Calculated properties

At the HSE06 level, the (101) surface of Ba3Sr4 (I4/mmm) (9.5 Å film) (remark: doubtful: it includes the strain energy of another functional's geometry) shows a surface formation energy of 0.3 J/m2.

At the HSE06 level, the (0001) surface of intermetallic Mg2CoSn (P6_3/mmc) (thickness t = 8.6 Å) shows an average DOS within approximately ±0.2 eV of the Fermi level of 0.327 states/eV per atom.

According to HSE12, the (11-20) surface of Hf2AlC MAX phase (P6_3/mmc) (thickness t = 8.1 Å) (remark: doubtful: it includes the strain energy of another functional's geometry) has a surface formation energy of 2.6 J/m2.

At the HSE06 level, magnesium lanthanum silicide (MgLa2Si2) (P4/mbm) shows an average DOS within approximately ±0.4 eV of the Fermi level of 0.292 states/eV per atom.